Calculated properties

When one He atom in a-GeSe2 is calculated with transition-state theory on r²SCAN+rVV10 (remark: not checked against measurements; a learned potential made the glass; uncertain by an order of magnitude or more; a real film may be far more permeable), the log10 permeability in mol/(m s Pa) at 25 °C (dilute-gas limit, median of 5 cells) is -18.3, the log10 permeability in mol/(m s Pa) at 200 °C (dilute-gas limit, median of 5 cells) is -16.4 and the log10 permeability in mol/(m s Pa) at 400 °C (dilute-gas limit, median of 5 cells) is -15.4.